Bi2InCrO6 (P21/c, monoclinic)
functional: r2SCAN+U
avg. spin mag. moment per Cr (own + induced): 3 μB

CsAl3P6O20 (Aea2)
functional: HSE06
calculated E_gap: 7.48 eV

C13H9CoNO5 (C2/c)
functional: r2SCAN+rVV10
N-site Vzz: 5.31 ×10²¹ V/m²
ηQ(N): 0.42
modulus of the nitrogen nuclear quadrupole coupling e²Qq/h: 2.63 MHz
highest nuclear quadrupole resonance frequency of nitrogen: 2.25 MHz
Co-site Vzz: 10.1 ×10²¹ V/m²
ηQ(Co): 0.41

Ca2CuRh3O8 (Cm)
functional: r2SCAN+U
ΔEf: -1.64 eV/atom

Ba2Au3ZnGa4 (P-4m2, tetragonal)
functional: r2SCAN
Ba 5p PDOS per atom integrated over occupied states: 6.0
occupied Ba 5p band center relative to the Fermi level: -13.44 eV
Au 5d PDOS per atom integrated over occupied states: 9.6
occupied Au 5d band center relative to the Fermi level: -4.92 eV
Zn 3d PDOS per atom integrated over occupied states: 10
occupied Zn 3d band center relative to the Fermi level: -7.35 eV

RbMnP2S7 (C2, monoclinic)
functional: r2SCAN+rVV10
volume magnetization μ0M: 0.18 T
spin polarization ratio at the Fermi level: 100 %

YCo9Si2 (I41/amd, tetragonal)
functional: r2SCAN
shear modulus of elasticity: 60.5 GPa
tensile modulus: 162 GPa
Poisson ratio (ν): 0.34
calculated density: 7.65 g/cm^3
bulk modulus −V(∂P/∂V): 158 GPa
universal anisotropy index A^U: 0.40

SrLaY2Ru (P4/mmm, tetragonal)
functional: r2SCAN
unscreened free-electron (Drude) plasma energy: 2.57 eV
lowest unscreened intraband plasma energy over electric-field directions: 2.34 eV
lowest plasmon frequency: 10.46 eV
negative of the ratio of the real to the imaginary part of the permittivity at 633 nm: 0.06
solar absorptance at zero transmittance: 45 %
VLT (10 nm film): 30 %

KZnMnBr5 (C2/c, monoclinic)
functional: r2SCAN+U+rVV10
avg. spin mag. moment per Mn (own + induced): 5 μB

EuMo(PO4)2 (P-1)
functional: r2SCAN+U
Eu atomic magnetic moment μ(Eu): 6.31 μB
Mo atomic magnetic moment μ(Mo): 1.51 μB

SrSn5Te7 (Cmcm, orthorhombic)
functional: r2SCAN+rVV10
average QTAIM charge of Sr: 1.48 e
average QTAIM charge of Sn: 0.73 e
average QTAIM charge of Te: -0.73 e

YPdCu (C2/m, monoclinic)
functional: r2SCAN
Y-site Vzz: -0.97 ×10²¹ V/m²
ηQ(Y): 0.86
Pd-site Vzz: -6.09 ×10²¹ V/m²
ηQ(Pd): 0.90
modulus of the palladium nuclear quadrupole coupling e²Qq/h: 97.2 MHz
highest nuclear quadrupole resonance frequency of palladium: 26.1 MHz

CsNd2Ag3Te5 (Cmcm, orthorhombic)
functional: r2SCAN+rVV10
bulk modulus divided by modulus of rigidity: 1.91
vl: 3.08 km/s
transverse wave speed cT: 1.71 km/s
average speed of sound: 1.91 km/s
T_Debye: 179 K
minimum lattice contribution to the thermal conductivity: 0.36 W/(m·K)

K5(CN2)3 (Im-3m)
functional: r2SCAN
first-neighbor distance r(C–N): 1.23 Å
first-neighbor distance r(K–N): 2.75 Å

Ba2LuS3Br (P4/nmm, tetragonal)
functional: r2SCAN+rVV10 shifted to the HSE06 gap
zero-frequency electronic refractive index: 2.15
electronic part of the relative permittivity (εel): 4.61
refractive index n (λ = 589 nm): 2.24
long-wavelength birefringence: 0.007
birefringence at a wavelength of 589 nm: 0.019
Abbe coefficient: 17

LaPtGe (P-6m2, hexagonal)
functional: r2SCAN
average QTAIM charge of La: 1.66 e
average QTAIM charge of Pt: -1.29 e
average QTAIM charge of Ge: -0.37 e